Computed values

CaF2-type cobalt disilicide(111) surface, slab thickness = 6.2 Å
functional: LDA
remark: doubtful: it includes the strain energy of another functional's geometry
surface energy γ: 1.7 J m-2

trigonal CdHgSe₂(112̄0) surface [P3m1, No. 156], slab thickness = 8.8 Å
functional: MACE-MPA-0+D3(BJ) (machine-learned potential)
surface energy γ: 0.3 J m-2